{"formula": "H8 Pa1 Sr2", "sg": "Immm", "xc": "HSE06 hybrid DFT", "calculated electronic band gap [eV]": 1.1}
{"formula": "Br6 Cs3 Na1 Rb2", "sg": "C2/m", "xc": "HSE06 hybrid DFT", "calculated electronic band gap [eV]": 5.4}
{"formula": "Ag2 Mg8 Rh1", "sg": "Immm", "xc": "r2SCAN meta-GGA", "calculated electronic band gap [eV]": 0.0}
{"formula": "Al1 Cs1 F6 Mg1", "sg": "Imma", "xc": "HSE06 hybrid DFT", "calculated electronic band gap [eV]": 9.3}
{"formula": "Al1 F6 Rb1 V1", "sg": "Imma", "xc": "HSE06 hybrid DFT", "calculated electronic band gap [eV]": 3.5}
{"formula": "Fr2Tl3Cl5", "sg": "C2/m", "xc": "HSE06 hybrid DFT", "calculated electronic band gap [eV]": 3.8}
{"formula": "Bi2 Ce1 Li3", "sg": "P-3m1", "xc": "HSE06 hybrid DFT", "calculated electronic band gap [eV]": 0.4}
{"formula": "Sr2Fe2F10·H2O", "sg": "Cmce", "xc": "HSE06 hybrid DFT", "calculated electronic band gap [eV]": 5.1}
{"formula": "K4 P2 Pt1 S8", "sg": "P-1", "xc": "HSE06 hybrid DFT", "calculated electronic band gap [eV]": 3.2}
{"formula": "Br8 Cu2 Rb1 Tc1", "sg": "C2/m", "xc": "HSE06 hybrid DFT", "calculated electronic band gap [eV]": 0.0}
{"formula": "Ba1 F7 Ta1", "sg": "Pa-3", "xc": "r2SCAN meta-GGA", "calculated electronic band gap [eV]": 6.5}
{"formula": "CaPb2(BO3)2", "sg": "C2/m", "xc": "HSE06 hybrid DFT", "calculated electronic band gap [eV]": 3.4}